{"compound": "Si vacancy near the SiO2/Si0.5Ge0.5(001) interface (Si0.5Ge0.5 strained to Si)", "system": "4.9 Å into the Si0.5Ge0.5 from interface 1, at a site bonded to 2 Ge + 2 Si", "method": "HSE06 hybrid DFT", "remark": "one site in one model; the defect moves or rebonds away from this site; this method missed its lab check", "isotropic Ge-73 hyperfine coupling of the atom with the most spin (charge state -3) [MHz]": -274.3}